PBEsol on HSE06 geometries predicts that tellurium replacing oxygen in monoclinic zirconia in No. 14 (charge +1, spin 1/2, on the O site with 3 Zr at a mean 2.09 Å, about C1 symmetry, nucleus: O with 4 Zr at 2.09 to 2.38 Å, 2.87 Å from the atom with the most spin) (remark: this charge is never the stable one) has a ¹⁷O hyperfine coupling (A_xx + A_yy + A_zz)/3 of -7.01 MHz, an A_dip(¹⁷O) (A∥ = A_iso + 2A_dip) of -1.78 MHz, a ¹⁷O quadrupolar coupling constant C_Q of -1.06 MHz and a ∫(ρ↑ − ρ↓) dV over the atom's Voronoi cell of 0.014 electrons. HSE06 hybrid DFT predicts that Mg on Hf's site next to Y on Hf's site in monoclinic HfO2 in P21/c (charge 0, spin 1/2, about C1 symmetry, nucleus: O with 1 O at 1.32 Å, 1 Hf at 2.26 Å and 1 Y at 2.39 Å, 1.32 Å from the atom with the most spin) has a ¹⁷O hyperfine coupling (A_xx + A_yy + A_zz)/3 of -41.7 MHz, an A_dip(¹⁷O) (A∥ = A_iso + 2A_dip) of -73.8 MHz, a ∫(ρ↑ − ρ↓) dV over the atom's Voronoi cell of 0.407 electrons, a s-projected spin magnetization within the atom's PAW sphere of 0.008 electrons and a PAW-sphere p spin population of the atom of 0.344 electrons. DD-PBE0 on HSE06 geometries gives C on Al's site next to Ga on Al's site in alpha-Al2O3 in R-3c (charge +3, spin 1, about C1 symmetry, nucleus: O with 3 Al at 1.84 to 2.03 Å, 2.81 Å from the atom with the most spin) a ¹⁷O hyperfine coupling (A_xx + A_yy + A_zz)/3 of -28.5 MHz, an A_dip(¹⁷O) (A∥ = A_iso + 2A_dip) of -59.4 MHz, a ¹⁷O quadrupolar coupling constant C_Q of -12.4 MHz and a ∫(ρ↑ − ρ↓) dV over the atom's Voronoi cell of 0.759 electrons. DD-PBE0 on HSE06 geometries gives yttrium replacing zirconium in ordered Hf₀.₅Zr₀.₅O₂ in No. 7 (polar orthorhombic phase, Hf and Zr in alternate (001) planes, charge +1, spin 1, about C1 symmetry, nucleus: O with 2 Hf at 2.11 to 2.15 Å, 1 O at 2.34 Å and 1 Y at 2.39 Å, 2.95 Å from the atom with the most spin) (remark: a lower, rearranged state exists) a ¹⁷O hyperfine coupling (A_xx + A_yy + A_zz)/3 of -23.4 MHz, an A_dip(¹⁷O) (A∥ = A_iso + 2A_dip) of -46.6 MHz, a ¹⁷O quadrupolar coupling constant C_Q of -10.0 MHz and a ∫(ρ↑ − ρ↓) dV over the atom's Voronoi cell of 0.596 electrons.